Simulation summary

Q: What does PBE+D3(BJ) give for Sn2PtS4Se2 (P3m1, trigonal) (2 GPa)?
A: The lattice constant a is 3.684 Å, the lattice constant c is 15.75 Å, the density is 6.445 g/cm³, the mean distance to the nearest neighbour is 2.547 Å, the shortest distance from Sn to its first shell of neighbours is 2.573 Å and the longest distance from Sn to its first shell of neighbours is 2.671 Å.

Q: What does Tersoff (force field) give for 2H-Si0.5Ge0.5 (+3% (0001) biaxial strain)?
A: The lowest optical phonon at the zone centre (negative if imaginary) is 118.5 cm⁻¹.